DFT results

compound  symmetry  method  ε(0)
CaSrO2  P4/mmm, no. 123  DFT-PBEsol  30.1